Within r2SCAN+rVV10, MgBe3C2 (P4/nmm) is found to have a crystal density of 2.66 g/cc, an E_compound − E_competing phases of 101 meV atom⁻¹ and a cohesive energy of 4.94 eV per atom. AlVF6 (R-3) was studied in r2SCAN+U (remark: the magnetic order is undecided), where its site magnetic moment (max.) equals 1.55 μ_B, its Js equals 0.25 T and its E(lowest non-FM order) − E(FM) equals 0.0 meV per magnetic atom. La2LuCl9 (P6_3) was studied in HSE06, where its calculated energy gap equals 6.2 eV. KMnF4 (R-3) (transition: Curie) was studied in r2SCAN fit to orders, where its paramagnetic Curie temperature θp by total-energy mapping of magnetic orders equals 149 K, its magnon bandwidth from energy mapping equals 37 meV and its magnon stiffness by total-energy mapping analysis equals 49 meV Å². When KMnF4 (P21/c) is measured, the Curie-Weiss temperature is -27 K (powder, magnetic susceptibility). Within HSE06, CsLaSe2 (R-3m) is found to have a V/N of 36 Å3/atom. cadmium orthovanadate (Cd3V2O8) (C2/m) was studied in r²SCAN, where its ΔHf equals -2.0 eV per atom. MgNi11H6 (P-3m1) was studied in PBE, where its magnetization M equals 0.1 μ_B/atom. Rb2PtH4 (P4_2/mnm) was studied in r²SCAN, where its ΔHf equals -0.5 eV per atom. Within r2SCAN+U, SrMnHf2O6 (Pmn2_1) is found to have a V/N of 13 Å3/atom. LiTaNb (Cmme) was studied in r²SCAN, where its V/N equals 19 Å3/atom. Within r2SCAN+D3, BaLaO2Br (Cmcm) is found to have a magnetization M of 0.0 μ_B/atom. Mg2MnH7 (Cmcm) was studied in r²SCAN, where its ΔHf equals -0.2 eV per atom. Within r2SCAN+U+rVV10, CuFeCl4 (Cmcm) is found to have a magnetization M of 0.0 μ_B/atom. HfZn (Pm-3m) was studied in r²SCAN, where its crystal density equals 11.49 g/cc, its E_compound − E_competing phases equals 10 meV atom⁻¹, its cohesive energy equals 4.15 eV per atom and its DOS at EF equals 0.23 per eV per atom. Within r²SCAN, MnAuGe (F-43m) is found to have a calculated energy gap of 0.0 eV. K2FeInO4 (I-4) was studied in r2SCAN+rVV10, where its V/N equals 16 Å3/atom.